Computed values

[r2SCAN meta-GGA] Fe2CoRuP2 (Pmc21): net moment = 0.71 μB/atom
[r2SCAN+U] Mn3Cr2Ti(PO4)6 (P1): net moment = 0.19 μB/atom
[r2SCAN meta-GGA] RhIrPt14 (Amm2): net moment = 0.32 μB/atom
[r2SCAN+rVV10] MnPS3 (R-3): net moment = 0.00 μB/atom
[r2SCAN meta-GGA] FeNi14P (P4/mmm): net moment = 0.74 μB/atom
[r2SCAN meta-GGA] Lu2Co12P7 (P-6): net moment = 0.30 μB/atom; vs lab value: saturation moment per atom = 0.19 μB
[r2SCAN+U] MnMoO3(SeO3)·H2O (P-1): net moment = 0.00 μB/atom
[r2SCAN+U] SrMn2O4 (Pmmn): net moment = 0.00 μB/atom
[r2SCAN meta-GGA] Ba3SrRu2O9 (P-3m1): net moment = 0.00 μB/atom
[r2SCAN meta-GGA] FePdPt2 (R3m): net moment = 1.04 μB/atom
[r2SCAN meta-GGA] Ti2NiIn (P4/mmm): net moment = 0.00 μB/atom
[r2SCAN meta-GGA] Pt3Ag2 (I4/mmm): net moment = 0.00 μB/atom